compound; space group; case; theory; remark; result
amorphous Ga2O3; -; Ga atom (bonded to 4 O at 1.77 to 1.87 Å), defect-free, quenched sample 8; HSE06 on r2SCAN geometries; "such values missed their lab check; a learned potential made the glass"; ⁷¹Ga quadrupolar coupling constant C_Q 22.8 MHz
near-interface O vacancy in a-Al2O3/β-Ga2O3(-201); -; 1.4 Å into the amorphous Al2O3 from interface 1, at a site bonded to 3 Al; TASK; "one site in one model; a lower structure may be missing; the same calculation in HSE06 missed its lab check"; (+2/0) charge transition level above the VBM of β-Ga2O3 3.24 eV
a-HfO2 between two TiN(001) contacts; -; "O atom (bonded to 3 Hf at 1.99 to 2.19 Å; 2.2 Å from the defect's centre; 3.6 Å into the amorphous HfO2 from the electrode's outer plane) at interstitial F (1.7 Å into the amorphous HfO2 from the electrode's outer plane) in a stack"; r2SCAN; "one small model of the interface; the stack has a lower, rebuilt form; includes a wider rearrangement of the stack; atoms move off their sites"; "ground-state Bader charge of O -1.32 e; number of extra electrons on the core-ionised atom in bands within approximately 1 eV of the Fermi level 0.00"
α-cristobalite SiO2(101) slab with 4.9 single Si–OH groups per square nanometer of surface; -; "reaction O-SiMe(NMe2)2* + NH3 → O-SiMe(NH2)(NMe2)* + HNMe2 (co-reactant's ligand exchange; following O-H* + SiMe(NMe2)3 → O-SiMe(NMe2)2* + HNMe2; the grafted Si is bonded to one O of the surface), 1.63 nm² cell"; rev-vdW-DF2//r2SCAN+rVV10; "r2SCAN+rVV10 missed its lab check on barriers; a higher saddle may lie on the way; a lower path may exist"; "reaction barrier with respect to the adsorbed initial state 1.56 eV; barrier height measured from the separated reactants 0.93 eV; activation barrier for the reverse reaction, starting from the adsorbed products 1.28 eV"
layered h-ZnO (constrained flat) with 4.17 cat.% Li and charge-compensating oxygen vacancies (2.08% of O sites); -; stress-free, one quasi-random Zn46Li2O47 cell; LDA; not checked against measurements; ΔE vs. wurtzite (B4) 102.1 meV per formula unit
Ge(110), with one H on each top Ge atom, after adsorbing 2.2 HCl per nm²; -; removal of one surface atom as GeH3(g), 1.36 nm² cell; r2SCAN+rVV10; "not checked against measurements; a rebuilt layer, which a real surface needn't reach; an upper bound"; energy cost of removal at the easiest site found, with any ligands abstracted from the surface 2.93 eV
Mn on Mo sites at the (211) twin boundary in C11b MoSi2; -; one solute atom per 0.85 nm²; PBEsol; not checked against measurements; solute segregation energy to the energetically preferred site from a substitutional site in bulk MoSi2 (negative if bound) -0.41 eV
gaseous IrF3(OH); -; name: trifluoro(hydroxo)iridium; binary-encounter-Bethe (BEB) theory on G0W0 levels//ωB97X-D3(BJ); not checked against measurements; "electron-impact ionization rate constant (Maxwellian EEDF, Te = 2 eV) 7e-17 m³/s; electron-impact ionization rate constant (Maxwellian EEDF, Te = 3 eV) 8.6e-16 m³/s; electron-impact ionization rate constant (Maxwellian EEDF, Te = 5 eV) 7.8e-15 m³/s; electron-impact ionization rate constant (Maxwellian EEDF, Te = 10 eV) 5.3e-14 m³/s"
clean GaAs(110) surface; -; "surface As atom (bonded to 2 Ga, and to O of the adsorbate; 1.3 Å above the adsorbate-free surface's top heavy atom) beside intact adsorbed O3, coverage 0.74 per nm²"; PBEsol ΔSCF on r2SCAN+rVV10 geometries; "its lab check passed, but had no case like this; its calibration, in a metal, may not carry over; at best metastable, as a reacted form is lower; a bond of the surface opens"; EB(As 3d5/2) (adsorbate-free surface E_vac = 0, calibrated to one experimental line) 46.43 eV
wurtzite aluminum nitride; -; Si on the Al site paired with Y on the Al site, charge 0, spin 1/2, about C1 symmetry, nucleus: Al with 4 N at 1.88 to 1.90 Å, 5.28 Å from the atom with the most spin; DD-PBE0 on HSE06 geometries; -; "²⁷Al CQ 2.15 MHz; Voronoi spin population of the atom 0.007 electrons"
3C-SiC:Zn (F-43m, [Zn] = 1.5×10²¹ cm⁻³, 3.12% of C sites); -; periodic array of neutral dopants, at the undoped r2SCAN lattice, no spin-orbit coupling; HSE06 on r2SCAN geometries; not checked against measurements; "magnetic moment per dopant atom 2 Bohr magnetons; local magnetization on Zn 0.40 Bohr magnetons; magnetization on the sites adjacent to Zn 0.44 Bohr magnetons"
the reaction NiCp(NO)* → Ni(Cp)* + NO* on Al/Ni-terminated NiAl(110) precovered with 3.0 (Cp) per nm²; -; 1.64 nm² cell; harmonic transition-state theory on rev-vdW-DF2; "this method missed its lab check on clean surfaces' barriers; may be too fast, as any rise to the separated fragments isn't counted"; "lg(k_fwd/s⁻¹) at 200 °C 3.6; lg(k_fwd/s⁻¹) at 300 °C 5.3; lg(k_fwd/s⁻¹) at 400 °C 6.4"
surface reaction CHC(O)CHCO* + O* ⟶ CC(O)CHCO* + OH* on the Rh(100) slab; -; -; harmonic transition-state theory on RPBE//rev-vdW-DF2; -; "200 °C forward rate constant per site at unit coverages, log10(k/s⁻¹) 3.2; 300 °C forward rate constant per site at unit coverages, log10(k/s⁻¹) 4.8; 400 °C forward rate constant per site at unit coverages, log10(k/s⁻¹) 6.0; log10 of the site-normalized backward rate constant in s⁻¹ at unit coverages, 300 °C 1.8"
the aqueous cleavage of the Ge-Si bond of Ge(OH)3-SiH3 (a cluster model of SiGe) by HF with H3O⁺; -; 3 further explicit waters, etchant at 1 mol/L, its parts already together, associative path; LC-ωPBE-D3(BJ)/SMD//B3LYP-D4; "this method missed its lab check; ωB97M-V's barriers for Ge and SiGe are far above those from measured etch rates"; "free energy of activation ΔG_act (25 °C, max. rise from reactants or any prior minimum, even off-path) 207.2 kJ mol⁻¹; base-10 logarithm of the per-bond Eyring rate in s⁻¹ at 25 °C and a pre-associated etchant concentration of 1 mol L⁻¹ -23.5"
S replacing Co at the Σ5 (310) symmetric tilt boundary about [001] in fluorite-structured CoSi2; -; one solute atom per 0.89 nm²; PBEsol; "not checked against measurements; a lower, rearranged form isn't counted"; solute segregation energy to the energetically preferred site from a substitutional site in bulk CoSi2 (negative if bound) -0.31 eV
beta-silicon nitride; -; Mg on the Si site paired with O at an interstitial site, charge -1, spin 1/2, about Cs symmetry, nucleus: N with 1 O at 1.34 Å, 2 Si at 1.79 Å and 1 Mg at 2.22 Å, 1.34 Å from the atom with the most spin; r2SCAN on HSE06 geometries; -; "¹⁴N nuclear quadrupole coupling constant 4.41 MHz; Voronoi spin population of the atom 0.257 electrons"
Ba-substituted polar orthorhombic HfO2 with Ba on 6.25% of cation sites and 3.12% of the O sites vacant to compensate it; -; (111) film at 0% biaxial strain, one quasi-random Hf30Ba2O62 cell; LDA; not checked against measurements; "a-axis lattice constant 5.227 Å; b lattice parameter 4.970 Å; c-axis lattice parameter 5.051 Å"
the gas-phase silylation Pt(CH3)2(CO)2 + Si2H6 → Pt(SiH3)(CH3)(CO)2 + SiH3CH3; -; -; CCSD(T)//ωB97X-D3(BJ); not checked against measurements; H(products) − H(reactants) at 298 K -80.9 kJ mol⁻¹
clean NiO(100) surface; -; reaction Ni* + B(CH3)3(g) → [1 B in Ni's place, with 1 CH3 adsorbed]* + Ni(CH3)2(g) at a top Ni atom (originally bonded to 5 O), 1.38 nm² cell; r2SCAN+rVV10; "not checked against measurements; another spin state is close in energy"; calculated reaction energy of the conversion reaction 2.49 eV
antipolar orthorhombic Pbca HfO2 with a europium cation fraction of 6.25% and a compensating oxygen-vacancy concentration of 1.56% of O sites; -; stress-free, one quasi-random Hf30Eu2O63 cell; r2SCAN; not checked against measurements; "minimum pseudocubic lattice parameter 5.045 Å; bpc (apc ≤ bpc ≤ cpc) 5.092 Å; largest pseudocubic lattice parameter 5.251 Å"
amorphous mixed oxide of indium, gallium and zinc in the atomic proportions 10:1:1; -; "O atom (of a hydroxyl; neighbours In at 2.14 Å (which has 5 O), In at 2.20 Å (6 O); H at 0.977 Å; 0.98 Å from the defect) at interstitial H (charge +1; as a hydroxyl; nearest metals In at 2.6 Å, Ga at 2.7 Å, In at 2.7 Å, In at 3.3 Å and In at 3.4 Å)"; HSE06 on r2SCAN geometries; "such values missed their lab check; a learned potential made the glass; includes a lasting rearrangement of the glass"; "¹⁷O quadrupole coupling constant (C_Q) 7.50 MHz; quadrupole asymmetry parameter η 0.55"
hydroxylated SnO2(110) surface of rutile carrying 4.7 terminal plus 4.7 bridging OH per nm²; -; "Cl atom (in Cl3Ti; bonded to Ti; accepting 2 H bonds from O) of the adsorbed product of the step O-H* + TiCl4 → O-TiCl3* + HCl, coverage 0.78 per nm²"; PBEsol ΔSCF on r2SCAN+rVV10 geometries; "its lab check passed, but had no case like this; the product may have lower forms"; EB(Cl 2p3/2) (adsorbate-free surface E_vac = 0, calibrated to one experimental line) 203.70 eV
overall reaction W(CH3)6(g) + 12 N2O(g) → W(s) + 6 CO2(g) + 9 H2(g) + 12 N2(g); -; -; RPBE//rev-vdW-DF2; this method missed its lab check, putting depositions too far uphill; "reaction energy (electronic) -28.76 eV; thermodynamic driving force as ΔG of reaction at 200 °C, each gas at 1 bar -39.40 eV; thermodynamic driving force as ΔG of reaction at 300 °C, each gas at 1 bar -41.20 eV; thermodynamic driving force as ΔG of reaction at 400 °C, each gas at 1 bar -43.04 eV"
In-Zn-O in the amorphous phase (In:Zn at. ratio 1:3); -; "O atom (neighbours Zn at 1.88 Å (which has 3 O), Zn at 1.92 Å (4 O), Zn at 1.98 Å (4 O); 3.53 Å from the defect) at an O vacancy holding one H (charge 0; as H on metal; the missing O was bonded to 1 In and 3 Zn; nearest metals Zn at 1.6 Å, In at 2.1 Å, Zn at 2.1 Å, Zn at 2.1 Å and Zn at 3.1 Å)"; HSE06 on r2SCAN geometries; "a learned potential made the glass; it may ionize in a larger cell; this form is never the stable one in HSE06"; "integrated s spin density within the atom's PAW sphere 0.004 electrons; atomic p spin population (PAW sphere) 0.047 electrons"
zinc blende silicon carbide; -; Au on the Si site, 3C polytype, charge -1, spin 1, about C3v symmetry, nucleus: C with 4 Si at 1.87 to 1.90 Å, 4.78 Å from the atom with the most spin, mean of 6 alike; DD-PBE0 on HSE06 geometries; the ground state is unsure; "A_iso(¹³C) 8.88 MHz; b(¹³C) (where A∥ = a + 2b) 1.77 MHz; Voronoi spin population of the atom 0.033 electrons"
wet chemical oxidation of the Ga-As bond in GaAs (cluster model Ga(OH)2(H2O)-AsH2) by aqueous Cl2; -; 3 further explicit waters, etchant at 1 mol/L, multistep oxidation; LC-ωPBE-D3(BJ)/SMD//B3LYP-D4; "this method missed its lab check; no saddle was found, so a constrained structure stands in for it; in ωB97M-V/SMD it lies below a neighboring minimum, so is no barrier from that side; includes the metal's uptake of water; the metal may hold too few waters"; ΔG(TS1) relative to the separated reactants, As-Cl bond forming and Cl-Cl bond breaking, 25 °C -0.1 kJ mol⁻¹
H2O2 on bare La2O3(0001) in its hexagonal polymorph; -; coverage 0.83 per nm², intact; r2SCAN+rVV10; at best metastable, as a reacted form is lower in r2SCAN+rVV10; "surface deformation energy 0.15 eV; ΔE_def of the adsorbate 0.13 eV; E_int between the deformed adsorbate and surface -1.30 eV; Ec^nl contribution to E_ads -0.18 eV; change in zero-point vibrational energy on adsorption 0.05 eV; highest harmonic wavenumber of the adsorbate 2854 cm⁻¹"
initially bare Mo(211), after adsorbing 6.2 Br per nm²; -; reaction Br(g) → Br(surface), 0.97 nm² cell; RPBE//r2SCAN+rVV10; "r2SCAN+rVV10 missed its lab check; r2SCAN+rVV10's magnetism here may be an artefact"; mean reaction energy between zero coverage and this coverage -3.45 eV
Al(N(CH3)2)2F on D023-ZrAl3(110), Al-terminated; -; -; rev-vdW-DF2; -; Al–F bond length in the adsorbate 1.85 Å
HfZrO4; Pc; Ag on Hf's site, net spin 2 μB at charge +1 and 1 μB at charge 0, in a metastable form at charge 0; r2SCAN; "the same atoms are lower as another defect; the spin is unsure; one charge would lose its carrier to a band; the host also self-traps holes; from an extrapolated curve; such barriers missed their lab check, and real ones can be far lower"; "classical barrier for hole capture at charge state 0 (configuration-coordinate diagram) 0.20 eV; Marcus-theory energy barrier to hole capture, initial charge 0 0.21 eV"
amorphous mixed oxide of indium, gallium and zinc in the atomic proportions 2:1:1; -; "Zn atom (bonded to 4 O; 3.64 Å from the defect) at an O vacancy holding one H (charge -1; as H on metal; the missing O was bonded to 1 In, 1 Ga and 1 Zn; nearest metals Zn at 1.5 Å, Ga at 1.8 Å, In at 2.0 Å, Ga at 2.7 Å and Zn at 3.5 Å)"; r2SCAN; "not checked against measurements; a learned potential made the glass; the structure isn't a minimum in HSE06; it may ionize in a larger cell; metals trap two of the electrons, and in HSE06 such forms are almost never as stable as charge +1; without the cell's charged background, about 0.2 eV higher per unit of positive charge; with the core hole its sign may differ"; "initial-state Zn 1s core-level shift (CLS) from the mean Zn binding energy in the defect-free film -0.18 eV; initial-state contribution to the Zn 1s binding energy shift, referenced to the same atom with no defect present -0.02 eV"
clean amorphous Al2O3 surface; -; ligand transfer O* + Hacnac → O-H* + acnac* (acnac = 4-iminopent-2-en-2-olate), which hands acnac to a top Al atom (originally bonded to 3 O), 1.11 nm² cell; ωB97M-V//r2SCAN+rVV10; "not checked against measurements; one patch of a glass that a learned potential made"; "reactant adsorption energy before reaction (negative means binding) -2.18 eV; reaction energy relative to the separated reactants -2.50 eV; energy change of reaction from isolated reactants to product, with the surface in its lowest-energy structure found -2.87 eV"